Simulation summary

We ran LAK + Boltzmann transport with a constant mean free path on L12 LiAu3 (r2SCAN-relaxed structure) (remark: the same calculation in r2SCAN missed its lab check; the mean Hall coefficient's sign depends on the scattering that is assumed) and found that its ordinary Hall coefficient for ω_cτ ≪ 1 at 295 K (R_H < 0 for electrons) is -0.318 ×10⁻¹⁰ m³/C.
We ran HSE06 + Boltzmann transport with a constant mean free path on Cr5B3 (space group I4/mcm, no. 140) (r2SCAN-relaxed structure) (remark: the same calculation in r2SCAN missed its lab check) and found that its ordinary low-field Hall coefficient R_H for B ∥ a at 295 K (negative for electrons) is -1.62 ×10⁻¹⁰ m³/C, its low-field ordinary R_H (295 K, H ∥ c) is -2.69 ×10⁻¹⁰ m³/C and its ordinary Hall coefficient R_0 in the weak-field limit at 295 K, averaged over directions (negative for electron-like carriers) is -1.97 ×10⁻¹⁰ m³/C.